Simulation summary

r2SCAN+rVV10 predicts that C6H4ClNO3 (P2_1/c) has an electrons per atom (filled shells, C 2p) of 2.4, a band centre from the valence band top (filled shells, C 2p) of -5.74 eV, an electrons per atom (filled shells, H 1s) of 0.6, a band centre from the valence band top (filled shells, H 1s) of -7.17 eV, an electrons per atom (filled shells, O 2p) of 4.7 and a band centre from the valence band top (filled shells, O 2p) of -3.80 eV. r2SCAN gives Nb4VRu (P4/mmm) a states at the Fermi level per eV per atom of its element (Nb 4d) of 0.68, a states at the Fermi level per eV per atom of its element (V 3d) of 1.20 and a states at the Fermi level per eV per atom of its element (Ru 4d) of 0.41.